Relaxed structures from a DFT study of Cr on Zn's site in MgZnO2 (Pmc21)

They can include metastable forms and reference structures, such as a clean host or a free molecule. Learned potentials proposed many of the starting structures, and made any amorphous part.

A periodic cell (CrMg16O32Zn15, net moment 4 μB), relaxed in DD-RSH-CAM:
64
Lattice="-6.5291 5.614 5.1527 -6.5291 5.614 -5.1527 -6.5291 -5.614 5.1527" pbc="T T T"
Mg -6.538 4.641 -2.584
O -8.172 3.752 -1.989
O -4.898 3.753 -1.994
O -9.797 6.537 -1.97
Mg -9.807 0.949 -0.027
Mg -6.537 0.956 0.003
Mg -3.26 0.955 0.003
Zn -8.171 3.74 0.003
Zn -4.899 3.743 -0.001
Zn -11.428 3.752 -0.022
Mg -9.797 6.57 -0.003
Zn -11.428 9.359 0.003
O -11.428 1.875 0.501
O -8.178 1.852 0.588
O -4.899 1.854 0.581
O -13.06 4.706 0.601
O -9.796 4.705 0.6
O -6.534 4.678 0.615
O -11.428 7.472 0.587
O -13.063 10.31 0.597
Mg -9.788 -0.973 2.569
Mg -6.534 -0.942 2.575
Mg -3.263 -0.942 2.575
Zn -14.693 1.857 2.579
Zn -8.162 1.857 2.58
Zn -4.898 1.866 2.571
Mg -6.53 4.649 2.579
Mg -13.069 4.705 2.57
Mg -9.786 4.706 2.569
Zn -14.699 7.489 2.572
Zn -11.427 7.482 2.579
Cr -11.428 1.851 2.672
O -4.898 -1.844 3.134
O -8.154 -1.862 3.164
O -13.089 0.864 3.216
O -9.766 0.864 3.216
O -6.528 0.922 3.182
O -4.898 3.747 3.166
O -14.68 3.751 3.155
O -8.176 3.75 3.155
O -11.427 3.854 3.166
O -16.319 6.521 3.154
O -13.07 6.557 3.187
O -9.785 6.557 3.188
Mg -6.519 -4.665 5.126
Mg -6.529 0.956 5.149
Zn -14.684 3.746 5.15
Zn -8.17 3.746 5.149
Zn -8.155 -1.873 5.155
Mg -13.067 0.931 5.181
Mg -9.788 0.931 5.181
Zn -11.428 3.77 5.162
O -8.148 -3.762 5.741
O -14.694 1.859 5.734
O -11.427 1.865 5.727
O -8.161 1.859 5.734
O -16.321 4.696 5.749
O -9.792 -0.937 5.767
O -13.066 4.705 5.762
O -9.789 4.705 5.761
Mg -9.796 -0.964 7.731
Zn -14.685 1.875 7.725
Zn -11.427 1.872 7.736
O -13.065 0.907 8.307

A periodic cell (CrMg16O32Zn15, charge -1, net moment 5 μB), relaxed in DD-RSH-CAM with forces of up to 0.13 eV/Å left:
64
Lattice="-6.5291 5.614 5.1527 -6.5291 5.614 -5.1527 -6.5291 -5.614 5.1527" pbc="T T T"
Mg -6.538 4.614 -2.595
Mg -9.792 4.667 -2.571
O -8.174 3.74 -1.992
O -4.89 3.751 -1.995
O -9.803 6.53 -1.97
Mg -9.82 0.956 0.014
Mg -6.542 0.957 0.004
Mg -3.266 0.952 -0.004
Zn -8.162 3.737 -0.002
Zn -4.892 3.745 -0.001
Zn -11.432 3.759 -0.013
Mg -9.8 6.569 -0.008
Zn -11.419 9.358 0.004
O -11.462 1.878 0.586
O -8.178 1.854 0.586
O -4.9 1.854 0.577
O -13.057 4.716 0.605
O -9.79 4.705 0.59
O -6.53 4.677 0.62
O -11.427 7.47 0.587
O -13.058 10.308 0.592
Mg -9.783 -0.95 2.582
Mg -6.531 -0.941 2.579
Zn -14.706 1.855 2.57
Cr -11.523 1.923 2.623
Zn -8.17 1.857 2.585
Zn -4.899 1.866 2.569
Mg -16.318 4.659 2.589
Mg -13.055 4.694 2.569
Mg -9.752 4.701 2.555
Mg -6.518 4.652 2.582
Zn -14.704 7.474 2.584
Zn -11.424 7.477 2.581
O -4.898 -1.863 3.141
O -8.151 -1.864 3.162
O -13.122 0.825 3.192
O -9.738 0.878 3.227
O -6.52 0.92 3.182
O -14.671 3.749 3.157
O -4.888 3.748 3.165
O -8.154 3.756 3.158
O -11.383 3.863 3.153
O -16.339 6.528 3.185
O -13.065 6.541 3.19
O -9.781 6.549 3.183
Mg -6.539 -4.668 5.134
Mg -6.532 0.961 5.146
Zn -8.167 3.742 5.149
Zn -8.155 -1.866 5.157
Mg -13.086 0.914 5.165
Mg -9.777 0.929 5.163
Zn -14.683 3.751 5.154
Zn -11.417 3.785 5.158
O -8.164 -3.759 5.732
O -14.697 1.858 5.73
O -11.436 1.862 5.668
O -8.161 1.86 5.746
O -9.791 -0.929 5.778
O -16.32 4.7 5.761
O -13.057 4.709 5.764
O -9.784 4.707 5.77
Zn -14.683 1.874 7.724
Zn -11.43 1.867 7.697
O -13.053 0.91 8.317

A periodic cell (CrMg16O32Zn15, charge +4), relaxed in DD-RSH-CAM with forces of up to 0.26 eV/Å left:
64
Lattice="-6.5291 5.614 5.1527 -6.5291 5.614 -5.1527 -6.5291 -5.614 5.1527" pbc="T T T"
Mg -6.501 4.588 -2.607
O -8.15 3.797 -1.994
O -4.891 3.759 -1.973
O -9.793 6.534 -1.952
Zn -11.419 3.943 -0.099
Mg -9.715 0.895 -0.006
Mg -3.287 0.949 -0.015
Zn -4.894 3.733 0.033
Zn -8.145 3.763 -0.005
Mg -9.782 6.574 0.006
Zn -11.432 9.361 -0.041
Mg -6.515 0.934 0.139
O -4.893 1.85 0.604
O -8.164 1.863 0.589
O -13.058 4.68 0.588
O -9.798 4.683 0.598
O -6.529 4.707 0.588
O -11.435 7.468 0.569
O -13.056 10.305 0.618
O -11.425 1.777 0.871
Mg -9.803 -1.013 2.545
Zn -14.91 1.983 2.496
Zn -7.989 1.984 2.516
Mg -13.116 4.542 2.503
Mg -9.72 4.679 2.533
Zn -14.901 7.644 2.484
Zn -11.261 7.596 2.478
Mg -6.563 -0.966 2.588
Mg -3.253 -0.906 2.567
Cr -11.419 1.833 2.554
Zn -4.902 1.875 2.594
Mg -6.507 4.681 2.565
O -11.42 3.459 2.97
O -4.886 -1.865 3.13
O -12.761 1.01 3.126
O -10.061 1.01 3.123
O -4.899 3.757 3.144
O -8.189 -1.859 3.154
O -6.556 0.902 3.172
O -14.71 3.76 3.174
O -8.152 3.769 3.158
O -12.977 6.403 3.246
O -9.833 6.507 3.169
O -16.311 6.556 3.201
Mg -6.617 -4.719 5.144
Zn -8.19 -1.869 5.122
Mg -6.539 0.957 5.143
Zn -8.147 3.762 5.137
Mg -9.806 0.94 5.226
Zn -14.709 3.726 5.175
Mg -13.053 0.956 5.258
Zn -11.421 3.744 5.439
O -8.172 -3.757 5.744
O -9.787 -0.907 5.749
O -14.683 1.848 5.745
O -8.174 1.857 5.731
O -9.79 4.692 5.741
O -11.417 1.854 5.751
O -16.333 4.694 5.765
O -13.062 4.669 5.762
Mg -9.817 -0.936 7.721
Zn -14.689 1.871 7.732
Zn -11.454 1.854 7.751
O -13.058 0.931 8.359

A periodic cell (CrMg16O32Zn15, charge +4), relaxed in HSE06 with forces of up to 0.19 eV/Å left:
64
Lattice="-6.5291 5.614 5.1527 -6.5291 5.614 -5.1527 -6.5291 -5.614 5.1527" pbc="T T T"
Mg -6.509 4.58 -2.603
Mg -9.771 4.663 -2.592
O -4.899 3.725 -1.967
O -8.148 3.756 -1.994
O -9.785 6.513 -1.958
Zn -11.428 3.935 -0.095
Mg -9.729 0.918 -0.004
Mg -6.511 0.964 0.014
Mg -3.284 0.962 0.005
Zn -4.897 3.735 0.029
Zn -8.15 3.756 -0.018
Mg -13.066 6.573 0.012
Mg -9.792 6.574 0.014
Zn -11.429 9.346 -0.023
O -8.16 1.866 0.59
O -4.897 1.861 0.61
O -13.055 4.673 0.606
O -9.801 4.673 0.603
O -6.534 4.707 0.585
O -11.43 7.478 0.603
O -13.049 10.315 0.609
O -11.427 1.812 0.858
Zn -14.908 1.983 2.503
Zn -7.963 1.975 2.506
Mg -9.816 -1.036 2.55
Mg -6.557 -0.953 2.557
Cr -11.425 1.841 2.568
Zn -4.903 1.861 2.589
Mg -13.117 4.645 2.551
Mg -9.734 4.654 2.55
Mg -6.51 4.662 2.569
Zn -14.707 7.516 2.562
Zn -11.416 7.502 2.552
O -11.423 3.482 3.005
O -4.9 -1.874 3.134
O -12.787 1.002 3.124
O -10.053 1.007 3.12
O -8.177 -1.863 3.157
O -6.546 0.896 3.194
O -4.898 3.742 3.159
O -14.703 3.758 3.175
O -8.153 3.755 3.174
O -13.023 6.513 3.166
O -9.826 6.515 3.164
O -16.323 6.557 3.187
Mg -6.598 -4.695 5.147
Zn -8.175 -1.858 5.133
Mg -13.062 0.96 5.238
Mg -9.794 0.961 5.234
Zn -14.716 3.738 5.163
Zn -8.14 3.741 5.16
Zn -11.425 3.755 5.384
O -8.166 -3.747 5.745
O -9.79 -0.906 5.737
O -11.427 1.87 5.741
O -8.168 1.867 5.75
O -13.061 4.689 5.714
O -9.792 4.69 5.72
O -14.689 1.865 5.751
O -16.336 4.7 5.761
Mg -9.817 -0.949 7.72
Zn -14.691 1.89 7.721
Zn -11.43 1.865 7.733
O -13.059 0.941 8.34
